{"formula": "EtOH adsorbed on GaN(10-10), with one F on each top Ga and one H on each top N", "case": "coverage 1.01 per nm², intact", "xc": "HSE06-D3//r2SCAN+rVV10", "remark": "not checked against measurements", "adsorption energy (negative if bound) [eV]": -0.87}